sapphire (alumina), As_O, charge 0, spin 1/2, about C2 symmetry, nucleus: Al with 5 O at 1.78 to 2.18 Å, 2.28 Å from the atom with the most spin, mean of 2 alike
functional: PBEsol on HSE06 geometries
quadrupole coupling constant CQ(²⁷Al): -12.6 MHz
Voronoi atomic spin population ρ: 0.045 electrons